DFT results

| Formula | Space group | Case | Functional | Remark | Result | measured |
|---|---|---|---|---|---|---|
| CaCu5-type LaNi5 | P6/mmm | (11-20) surface | r2SCAN | - | work function 3.74 eV | LaNi5 (phase not stated): work function = 3.47 eV (1200 to 1450 K, thermionic, at maximum emission current, thermionic emission) |
| Al2Ge2O7 | C2/c | - | HSE06 | - | calculated band gap 5.69 eV | - |
| CuGe2As3 | Cc | compare: mixture | PBEsol | - | band gap in PBEsol 0.00 eV | - |
| CaSc2O4 | Fd-3m | - | r2SCAN | - | electronic permittivity by r2SCAN 3.78 | - |
| KBa4O5 | Immm | - | PBEsol | - | density 5.49 g/cm³; energy above competing phases 45 meV/atom; states at Fermi level 0.83 per eV per atom | - |
| (1 0 1)-oriented Mg2CdSe3 surface | Cc | - | r2SCAN | - | surface energy 0.49 J/m² | - |
| NaAlSe2 | I4/mcm | - | B3LYP | - | calculated least direct gap 3.65 eV; calculated band gap with spin-orbit coupling 3.39 eV; density 3.51 g/cm³; energy above competing phases 76 meV/atom | - |
| SmCuS2 | P21/c | - | r²SCAN+rVV10 | - | shear modulus 46 GPa; Young's modulus 117 GPa | - |
| Ga4GeSb2Te | I-42m | - | HSE06 with spin-orbit coupling where it matters, at 300 K | - | density-of-states mass of the electrons in HSE06 0.27 mₑ | - |
| (10-10)-oriented BaSr2Y6O12 surface | P-6 | - | r2SCAN | - | surface energy 1.02 J/m² | - |
| CdI2-type GeI2 | P-3m1 | (01-13) surface | r²SCAN+rVV10 | - | surface energy 0.19 J/m² | - |
| CaAg2GeS4 | P-42m | - | r2SCAN | - | volume 24.2 Å³ per atom | - |
| MnFeAl | P63/mmc | - | r²SCAN+rVV10 | - | density 5.76 g/cm³; energy above competing phases 73 meV/atom; cohesive energy 4.20 eV/atom; states at Fermi level 0.29 per eV per atom | - |
| ZrSiTe4 | Cmc21 | - | HSE06 | - | calculated band gap 0.72 eV | - |
| CsTlPb | Imma | - | r2SCAN | - | shear modulus 12 GPa; Young's modulus 31 GPa | - |
| Hg2BeTe3 | Cc | temperature: 300 | r2SCAN | - | lattice thermal conductivity in its best direction at 300 K by the Boltzmann equation in r2SCAN 0.79 W/(m K); mean lattice thermal conductivity with one isotope of each element at 300 K by the Boltzmann equation in r2SCAN 0.72 W/(m K); share of the heat-carrying phonons' scattering that is by four-phonon collisions at 300 K by the Boltzmann equation in r2SCAN 27.1 %; free path beyond which half of the heat is carried at 300 K by the Boltzmann equation in r2SCAN 57.2 nm; lattice thermal conductivity along a at 300 K by the Boltzmann equation in r2SCAN 0.70 W/(m K); lattice thermal conductivity along b at 300 K by the Boltzmann equation in r2SCAN 0.70 W/(m K) | - |
| BaNd2NiO5 | Immm | - | r²SCAN+U | 4f moments left out | magnetic moment 0.00 μB per atom | - |
| ThSi2-type YSi2 | I41/amd | - | linear response in PBEsol | - | electron-phonon coupling λ 0.68 | - |
| (2 0 1)-oriented MgIn2Ge2 surface | P4/mbm | - | r²SCAN+rVV10 | - | surface energy 0.62 J/m² | - |
| KTa3S6 | P-62m | - | PBEsol | - | density 5.52 g/cm³; energy above competing phases -30 meV/atom; states at Fermi level 0.45 per eV per atom | - |
| CaGe3Se4 | Pm | - | r²SCAN+rVV10 | - | formation energy -0.70 eV per atom | - |
| CuHg2AlSe4 | I-4 | - | r²SCAN+rVV10 | - | lattice thermal conductivity in its best direction at 300 K by the Boltzmann equation in r2SCAN 0.69 W/(m K) | - |
| Ta3N5 | Cmcm | - | HSE06 | - | lattice thermal conductivity along a at 300 K by the Boltzmann equation in HSE06 17.88 W/(m K); lattice thermal conductivity along b at 300 K by the Boltzmann equation in HSE06 11.69 W/(m K); lattice thermal conductivity along c at 300 K by the Boltzmann equation in HSE06 14.76 W/(m K); free path beyond which half of the heat is carried at 300 K by the Boltzmann equation in HSE06 79.2 nm; mean lattice thermal conductivity with one isotope of each element at 300 K by the Boltzmann equation in HSE06 14.78 W/(m K); share of the heat-carrying phonons' scattering that is by four-phonon collisions at 300 K by the Boltzmann equation in HSE06 5.1 % | - |
| BaGd2S4 | Pnma | - | r2SCAN | - | formation energy -2.45 eV per atom | - |
| rutile FeF2 | - | - | r2SCAN | - | density 4.33 g/cm³; energy above competing phases -39 meV/atom; cohesive energy 4.51 eV/atom | density = 4.28 g/cm³ (rutile), cohesive energy = 4.29 eV per atom (heats of formation) |
| Ba2YGaTe5 | Cmc21 | (010) surface | r²SCAN+rVV10 | - | surface energy 0.46 J/m² | - |
| KAlF4 | P21/m | - | r2SCAN | - | bulk modulus 46 GPa | - |
| CuPt-ordered GaAlAs2 | - | - | a calculation of effective masses (r²SCAN on HSE06's structure, without spin-orbit coupling) | - | holes' distance to the next band at their edge 0.00 eV | - |
| SrAgO2 | C2/m | - | HSE06 | - | calculated least direct gap 2.01 eV; calculated band gap with spin-orbit coupling 1.90 eV; density 6.10 g/cm³; energy above competing phases 23 meV/atom | - |
| A-site-ordered perovskite YCu3Mn4O12 | Im-3 | - | r²SCAN+U | - | formation energy -1.86 eV per atom | - |
| Zr2Se2S | C2/m | (131) surface | r2SCAN | - | work function 3.85 eV | - |
| Mn2InW3Se8 | Cm | - | r2SCAN | - | bulk modulus 80 GPa | - |